| Formula | System | Functional | Remark | ΔE_IS vs. the neutral site and an isolated H atom [eV] |
|---|---|---|---|---|
| oxygen vacancy near the a-Al2O3/a-SiO2 interface | 0.9 Å into the amorphous SiO2 from interface 1, total charge 0, reaction: Si-Si + a free H atom → Si• + H-Si, or a bridge of H | RPBE | one path at one site in one model; the start is hardly a minimum; the reactants have a lower arrangement; not checked against measurements | 0.15 |
| regular Si-O bond near the interface of HfO2/nitrided SiO2 on Si(001) | 1.4 Å into the amorphous SiO2 from interface 2, the first interface of SiO2 with HfO2, total charge 0, reaction: among the atoms of Si-O + a free H atom, a step that breaks Hf-O and Hf-O and forms Hf-O, Hf-O, Hf-O and O-H | r2SCAN | one path at one site in one model; may include a change elsewhere in the stack; not checked against measurements | -0.10 |
| O vacancy near the interface of SiO2 on the ±c polar faces of 4H-SiC | 3.5 Å into the amorphous SiO2 from interface 1, the Si face, (0001), of 4H-SiC against SiO2, total charge 0, reaction: Si-Si + a free H atom → Si• + H-Si, or a bridge of H | HSE06 | one path at one site in one model; the start is hardly a minimum; the reactants have a lower arrangement; not checked against measurements | 0.42 |